We ran PET-OMat-S (machine-learned potential) on HfTi₂InC [P4/mmm] and found that its bulk modulus K is 142 GPa.

When Cs₂HgClBr₃ [Immm] (ε_biax = +0.5% in the (100) plane) is calculated with PBEsol (remark: without LO-TO splitting), the highest-frequency Γ mode without LO–TO splitting is 189 1/cm.

When ordered Mo₀.₇₅W₀.₂₅O₃ [Cm] (at 4 GPa) is calculated with DD-r²SCANH, the theoretical minimum vertical band gap is 2.808 eV.

We ran PBEsol on Li₂ZnGeTe₂Se₂ [P1] and found that its directionally averaged hole effective mass (harmonic mean) is 0.344 m_0, its Hill-averaged shear modulus GH is 13.37 GPa, its VRH Young's modulus is 35.33 GPa, its Poisson's ratio from the Hill-averaged bulk and shear moduli is 0.321 and its longitudinal sound velocity vl (polycrystalline) is 3.344 km s⁻¹.

When AsSeCl [P3m1] is calculated with DSH, the theoretical minimum vertical band gap is 1.966 eV.

When Mg₃ZrTi₂Pd₆ [Immm] is calculated with HISS (remark: doubtful: it includes the strain energy of another functional's geometry), the mixing energy relative to MgZrPd₂ and MgTiPd₂ in the Fm-3m structure is 3.673 meV per atom.

When KBi₂NbO₆ [C2/m] is calculated with HSE06 (remark: doubtful: two programs disagree under PBEsol), the c-axis length is 9.577 Å.

When ordered Mg₀.₂Hg₀.₈Se [R3m] (lattice parameters set to MgCd₄Se₅ values) is calculated with PBEsol (remark: without LO-TO splitting), the highest-frequency Γ mode without LO–TO splitting is 287 1/cm.

When Ag₆Ga [C2/m] is calculated with HISS, the density of electronic states g(E) within roughly 0.2 eV on either side of the Fermi level is 0.220 states/eV per atom.

Experiment gives Ti3Sn (P63/mmc) a density of 6 g/cm³. We ran r2SCAN on Ti₃Sn [Pm-3m] and found that its cell parameter a is 4.155 Å, its density is 6.074 g/cm³, its mean nearest-neighbor separation is 2.938 Å and its avg. distance from Ti to its 12 NNs is 2.938 Å.

When PbYAgS2Se [Cmcm] is calculated with r2SCAN, the ΔEf is -1.19 eV per atom.

When Be₂Zn₃CdSe₂S₂Te₂ [P1] is calculated with r2SCAN, the average electronic part of the relative permittivity is 6.444 and the n∞ (orientational average) is 2.539.

We ran LDA on AgCuO₂ [Pmna] and found that its density of electronic states g(E) within roughly 0.2 eV on either side of the Fermi level is 0.504 states/eV per atom.

When chalcopyrite MgGeP₂ (ε_biax = +2% in the (100) plane) is calculated with PBEsol, the softest optical mode frequency at q = 0 (negative if unstable) is 99.71 1/cm.

When Ti₂CoAl₃ [R-3m] (at 8 GPa) is calculated with EAM (force field) (remark: doubtful: it relaxed to a cell whose proportions differ from the given one's by over 8%), the softest optical mode frequency at q = 0 (negative if unstable) is 17.74 1/cm.

We ran GFN1-xTB (tight binding) on CGe₁₃ [I-4m2] and found that its theoretical energy band gap is 0.00 eV.

We ran r2SCAN on BeTe [P4₂/mnm] (-1% uniaxial deformation along [110]) and found that its elastic strain energy is 0.429 meV per atom and its σ (uniaxial, tension positive) is -0.575 GPa.

Measurements on Ga2O3 (C2/m) find a band gap of 4.9 eV (bulk). We ran B3PW91 on monoclinic Ga₂O₃ and found that its theoretical energy band gap is 4.41 eV.

We ran PET-OMAD-S+D3(BJ) (machine-learned potential) on NaLiIn2Se4 [I-4] and found that its ΔEf is -0.74 eV per atom.

When NaAgGa₂S₄ [I-4] is calculated with MACE-MPA-0+D3(BJ) (machine-learned potential), the Hill-averaged shear modulus GH is 15.61 GPa, the VRH Young's modulus is 42.50 GPa, the elastic stiffness coefficient c11 is 85.62 GPa, the elastic stiffness coefficient c12 is 47.84 GPa, the elastic stiffness coefficient c13 is 45.77 GPa and the elastic stiffness coefficient c33 is 47.08 GPa.

We ran r2SCAN on BiInF4 [C2/c] and found that its electron band mass is 0.61 m_0.

We ran PET-OMAD-S (machine-learned potential) on Mg₂CuAlSe₄ [I-42m] and found that its bulk modulus K is 56 GPa.

We ran PBEsol on CdP2 [Pna21] (-1.5% uniaxial strain along [010], other dimensions held) and found that its total (electronic + ionic) dielectric constant is 11.5.

When YRuIr [Imma] (-3% biaxial strain in the (001) plane) is calculated with PET-OMAD-S (machine-learned potential), the softest optical mode frequency at q = 0 (negative if unstable) is 69.99 1/cm.